Compound, Space group, System, Theory, Remark, Harmonic average of the effective mass of holes over crystal directions [m0]
Pb2TiRuO6, Pm, -, HSE06+D3, -, 1.088
Al3GaSi2O10, Cm, -, r2SCAN, doubtful: two programs disagree under PBEsol, 2.696
ZrS2, R-3m, "two-dimensional structure, 1 monolayer", N12, -, 0.284
In2S3, Cm, "sheet, 2 layers", rVV10, doubtful, 1.956